Compound & Symmetry & System & Method & Calculated E_g^dir [eV] \\
\hline
Bi4S3Te3 & - & atomically thin sheet, uniaxial strain of +3% in the sheet plane, transverse to the shortest primitive vector & HSE06 hybrid DFT & 1.714 \\
GaAl2BAs4 & Pmm2 & - & DFT-LDA & 0.701 \\
Cd3ZnS3Se & R3m, rhombohedral & - & HSE06 hybrid DFT & 2.171 \\
mercurous chloride & I4/mmm, tetragonal & (100) biaxial strain, ε = -1% & r²SCAN+D3(BJ) & 3.434 \\
WMoS4 (tungsten molybdenum sulfide) & - & atomically thin sheet, +2% uniaxial strain along the shortest lattice vector & revPBE & 1.767 \\
lead(II) oxide & - & atomically thin sheet, uniaxial strain of -2.4% in the sheet plane, transverse to the shortest primitive vector & HSE03 & 3.607 \\
YScAlN3 & Imm2 & -1% biaxial strain in the (010) plane & PBE+SOC & 1.119 \\
CaAl2HfO6 (calcium aluminum hafnium oxide) & R32, rhombohedral & 12 GPa & GLLB-SC & 6.805 \\